First-principles data

GeSb$_{2}$Te$_{4}$ (GST-124), sheet, +1% uniaxial strain along a shortest lattice vector; LDA (remark: doubtful: the gap is so narrow that the bands may be inverted); harmonic average of the effective mass of holes over crystal directions: 0.222 m_e
Al2 In2 S1 Te3 (space group #156); vdW-DF-cx; harmonic average of the effective mass of holes over crystal directions: 0.213 m_e